Calculated properties

## SnBe2GeP4 (space group I-4), aluminum-on-tin substitution (Al_Sn), defect formation energy minimized over growth conditions
r²SCAN with HSE06 band edges results
formation energy ΔE_f with the Fermi level at the center of the bandgap: 0.04 eV